First-principles data

1. SnGeO4 (I4_1/a), (001)-oriented surface, 8.0 Å film: r2SCAN specific surface energy 0.82 J m⁻²
2. Os (P63/mmc), (10-10) surface, 14.2 Å film: rev-vdW-DF2 (remark: doubtful: it includes the strain energy of another functional's geometry) specific surface energy 4.08 J m⁻²
3. W2MoS3Se3 (Cm), ultrathin sheet, 1 layer: PBE+D3(BJ) average nearest-neighbour interatomic distance 2.445 Å, vertical height h between the lowest and highest atoms 3.445 Å, a-axis lattice constant 3.221 Å, unit-cell parameter b 16.70 Å
4. double perovskite strontium nickel molybdate (I4/m), substitutional Fe impurity at the Ni site, 1 in 4: PBEsol a-axis lattice constant 5.497 Å, c-axis length 7.893 Å, mean distance between the dopant and its 6 nearest neighbours 2.012 Å, change in average atomic volume 0.555 %
5. La3ScGe4Si4 (C222): PET-OMAD-S (machine-learned potential) (remark: doubtful: the cell and its end members may not have kept one structure) alloy formation enthalpy from the I-4m2 parent compounds LaGeSi and ScGeSi 16.79 meV/atom
6. La2ScAlO6 (I4/m): PBE (remark: doubtful: it includes the strain energy of another functional's geometry) formation energy from the elements -3.34 eV/atom
7. Cu3Se2 (P-421m), (100) surface, 12.5 Å film: PBEsol specific surface energy 1.15 J m⁻²
8. Bi3SbS6, ultrathin sheet: r2SCAN+D4 (remark: doubtful) electron affinity χ 4.26 eV